- indium monoantimonide (space group #216), [110] tensile deformation with full transverse and shear relaxation: HSE06 on r2SCAN geometries (remark: on a coarse k-mesh that may miss the band edges) Eg at σ_max(r2SCAN) 0.00 eV
- Al4Ca (space group I4/mmm): RPBE (remark: not checked against measurements) areal ballistic conductance for transport normal to the (001) plane 0.255 ×10¹⁵ S/m², areal ballistic conductance for transport normal to the (100) plane 0.467 ×10¹⁵ S/m², areal ballistic conductance for transport normal to the (110) plane 0.471 ×10¹⁵ S/m², areal ballistic conductance for transport normal to the (101) plane 0.445 ×10¹⁵ S/m², areal ballistic conductance for transport normal to the (111) plane 0.459 ×10¹⁵ S/m², ⟨G/A⟩ in the ballistic limit, averaged over all plane normals 0.406 ×10¹⁵ S/m²